Simulation summary

Crystal; Space group; Case; Theory; Remark; Result
sapphire (Al2O3); -; cobalt atom occupying an aluminum lattice site (Co_Al), total magnetic moment 1 μB for q = +1 and 0 μB for q = 0; HISS; such values missed their lab check; full width at half maximum of the emission band at 0 K for electron capture at charge +1 0.72 eV
PtAl2; Fm-3m, cubic; free-standing (110) slab, 1.25 nm thick,, 6-layer slab at 300 K, current in the [001] direction; RPBE on rescaled r2SCAN geometries; not checked against measurements; "ballistic conductance per width G/W at -0.2 eV relative to the Fermi level 12.9 G₀/nm; ballistic conductance per width G/W at -0.1 eV relative to the Fermi level 12.8 G₀/nm; ballistic conductance per width G/W at +0.1 eV relative to the Fermi level 11.3 G₀/nm; ballistic conductance per width G/W at +0.2 eV relative to the Fermi level 10.4 G₀/nm"
bond-breaking step CH3CH2I* → CH2CH2I* + H* on iodine-precovered molybdenum (110), 5.3 I nm⁻²; -; simulation cell of 1.12 nm² in the surface plane; harmonic transition-state theory on r2SCAN+rVV10//rev-vdW-DF2; "the same calculation in rev-vdW-DF2 missed its lab check on clean surfaces' barriers; the barrier may be too high, as the path starts above the reactants' lowest state; the saddle is mainly another motion than the bond's breaking; further bonds break past the saddle"; "log10 of the forward rate coefficient in s⁻¹ at 200 °C 6.2; log10 of the forward rate coefficient in s⁻¹ at 300 °C 7.3; log10 of the forward rate coefficient in s⁻¹ at 400 °C 8.1"
the gas-phase dissociative ionization e⁻ + Hf(GeH3)(NMe2)3 → Hf(GeH3)(NMe2)2 + NMe2⁺ (rearranged) + 2 e⁻; -; -; r2SCAN-D4//ωB97X-D3(BJ); not checked against measurements; thermochemical threshold E_th(0 K) 10.13 eV
Ga-Zn-O in the amorphous phase (Ga:Zn at. ratio 1:2); -; "Zn atom (bonded to 4 O; 2.17 Å from the defect) at an O vacancy (charge +2; the missing O was bonded to 1 Ga and 2 Zn; nearest metals Zn at 2.0 Å, Ga at 2.0 Å, Zn at 2.2 Å, Ga at 3.2 Å and Zn at 3.2 Å)"; LAK on r2SCAN geometries; "such values missed their lab check; a learned potential made the glass; includes a lasting rearrangement of the glass"; ⁶⁷Zn quadrupolar coupling constant C_Q 19.7 MHz
wurtzite GaN; P63mc; Fe on Ga's site next to a vacancy of N, in its lowest form at each charge; hybrid DFT (HSE06); not checked against measurements; "relaxation volume in charge state +1 with the Fermi level at the valence band maximum -0.4 Å3; relaxation volume in charge state +1 with the Fermi level at the conduction band minimum 5.7 Å3; dΔE_f/dε for (001) in-plane biaxial strain (positive in tension), q = +1, ε_F = 0 at the VBM -23 meV/%; rate of change of the formation energy with uniaxial-stress tensile strain along [100], q = +1, Fermi energy at the valence band edge, lowest value over orientations -10 meV/%; upper limit over orientations of the formation energy vs. tensile strain slope, uniaxial stress along [100], charge +1, Fermi energy at the valence band edge -3 meV/%"
amorphous Ga2O3; -; "O atom (bonded to 3 Ga; 3.14 Å from the defect) at an O vacancy holding two H (charge 0; as two H on metals; the missing O was bonded to 3 Ga; nearest metals Ga at 1.7 Å, Ga at 2.1 Å, Ga at 2.9 Å, Ga at 3.2 Å and Ga at 3.5 Å)"; LAK on r2SCAN geometries; "such values missed their lab check; a learned potential made the glass"; oxygen-17 quadrupolar coupling C_Q -4.76 MHz
aqueous cleavage of the Si-O bond of Si-OH at a corner of the cube Si8O12, whose other corners bear H (a cluster model of SiO2) by H3PO4; -; 3 added explicit waters, c(etchant) = 1 mol/L, along the associative path; ωB97M-V/SMD//B3LYP-D4; this method missed its lab check; "complexation free energy at 25 °C (reactant complex minus separated reactants) 15.7 kJ mol⁻¹; G_rel of the 1st TS (forming Si–O bond, 25 °C, zero at separated reactants) 60.3 kJ mol⁻¹; G_rel of the 1st intermediate (adduct, T = 25 °C, referenced to separated reactants) 55.2 kJ mol⁻¹; G_rel of intermediate 2 (adduct, 25 °C, reference: reactants at infinite separation) 70.7 kJ mol⁻¹; ΔG‡ for Si-O bond cleavage via TS3 measured from the separated reactants at 25 °C 71.6 kJ mol⁻¹; ΔG(separated reactants → product complex) at 25 °C 18.1 kJ mol⁻¹"
H2O + SiF3(CH2OH) → CH3OH + SiF3(OH) (in water); -; undissociated species, c = 1 mol/L, pure H2O as implicit solvent only; ωB97M-V/C-PCM//B3LYP-D4; checked against only a few measurements; free energy of reaction ΔG_r (T = 25 °C) -116.5 kJ mol⁻¹
o-HfO2; Pca21, orthorhombic; silicon–silicon defect pair (Si_Hf–Si_Hf), charge +1, spin 1/2, about C1 symmetry, nucleus: O with 1 Si at 1.65 Å and 2 Hf at 2.17 to 2.31 Å, 2.53 Å from the atom with the most spin; PBEsol on HSE06 geometries; "a lower, rearranged state exists; the electron may be partly the host's own"; "isotropic ¹⁷O hyperfine constant A_iso -14.9 MHz; uniaxial hyperfine constant b of the oxygen-17 nucleus (A∥ = a + 2b) -15.8 MHz; oxygen-17 quadrupole coupling constant (QCC) -3.77 MHz; spin-up minus spin-down electron count in the atom's Voronoi cell 0.098 electrons"
a-In-Ga-Zn-O (In:Ga:Zn = 3:1:1) containing an H_i defect; -; number of atoms: 168, sample index: 7; HSE06 + transition-state theory with r2SCAN prefactors; "a learned potential made the glass; the activation energy is too high, to judge by measurements"; lg(D_0 / cm² s⁻¹), charge state +1, Arrhenius fit over 100–400 °C -1.0
the aqueous cleavage of the Si-O bond of Si(CH3)2-O in the ring Si(CH3)2O(SiH2O) (a cluster model of a low-k organosilicate) by H3PO4; -; 3 further explicit waters, etchant at 1 mol/L, associative path; LC-ωPBE-D3(BJ)/SMD//B3LYP-D4; this method missed its lab check; "overall free-energy barrier ΔG‡ (25 °C, largest climb from the reactants or any earlier minimum) 51.8 kJ mol⁻¹; common logarithm of the transition-state theory (TST) rate per bond per second in 1 molar etchant at 25 °C 3.7"
an O vacancy with added N near the interface of amorphous HfO2 on amorphous SiO2; -; 2.0 Å into the amorphous HfO2 from interface 1; hybrid DFT (HSE06); "one site in one model; shallow levels aren't counted; the passivant doesn't stay bonded at the defect; the defect moves or rebonds away from this site; a nearby site is lower; a lower state of another sort isn't counted; includes a wider rearrangement of the stack; a more oxidized form may be more stable"; "stable charge state q at E_F = E_V (amorphous HfO2) 5 e; stable defect charge for the Fermi level at the bottom of the conduction band of amorphous HfO2 -1 e"
RuAl; Pm-3m; Ca on Al's site; RPBE on r2SCAN geometries; not checked against measurements; dissolution energy of Ca with elemental bulk Ca and Al as reference states 3.60 eV
reaction Ru(C2H5)Cp(CO)2* → Ru(cyclo[CCHCHCHCH])(C2H5)(CO)2* + H* on Ru(10-15) precovered with 4.1 C2H5 per nm²; -; simulation cell of 1.69 nm² in the surface plane; rev-vdW-DF2; "this method missed its lab check on clean surfaces' barriers; the barrier may be far too high, as the path may not begin at the reactant's lowest pose; it binds differently on the clean surface"; TS energy shift, covered minus clean surface, gas-referenced 1.77 eV
diffusion of the B interstitial or interstitialcy along the Σ5 (310)[001] symmetric tilt grain boundary in diamond-cubic Si; -; q = 0 e; hybrid DFT (HSE06); not checked against measurements; "migration energy barrier in the [001] direction 0.84 eV; migration energy barrier in the [1-30] direction 1.01 eV"